Simulation summary

compound & space group & system & theory & result \\
\hline
Ga$_{4}$AgNi & No. 123 & -1% uniaxial strain parallel to [001] & r²SCAN & cell parameter a 4.028 angstrom; c 6.200 angstrom; crystallographic density D$_{x}$ 7.354 g/cm³; ⟨d$_{NN}$⟩ 2.466 angstrom; minimum first-shell distance around Ni 2.425 angstrom; longest Ni–X distance (X = first-shell neighbor) 2.425 angstrom \\
ZnPd$_{6}$Ta & No. 123 & pressure: 3 GPa & r²SCAN & cell parameter a 3.902 angstrom; c 7.699 angstrom; crystallographic density D$_{x}$ 12.53 g/cm³; ⟨d$_{NN}$⟩ 2.734 angstrom; minimum first-shell distance around Zn 2.754 angstrom; longest Zn–X distance (X = first-shell neighbor) 2.759 angstrom \\